First-principles data

[DFT-HSE06] ordered Mg1.5Zn0.5SnO4 (Imm2), neutral Sn interstitial (Sn(i)), supercell of 28 atoms: calculated widest DOS gap near the Fermi level E_F = 1.720 eV, calculated electronic gap between occupied and empty levels = 1.720 eV
[r2SCAN+D3(BJ)-ATM] Rh5AgIn4 (P4/mmm), (101)-oriented surface, film thickness 12.5 Å: surface energy σ = 2.14 J/m2
[DFT-HSE06] ScMo5 (Cmmm), neutral Sc on the Mo site (Sc(Mo)) (next to 6 Mo and 2 Sc), 36-atom supercell, Sc-rich conditions (remark: doubtful: it includes the strain energy of another functional's geometry): formation energy E_f = 0.98 eV
[DFT-PBEsol] SrCa2Mg2Ga2 (R-3m), (11-20)-oriented surface, film thickness 12.1 Å: surface energy σ = 0.80 J/m2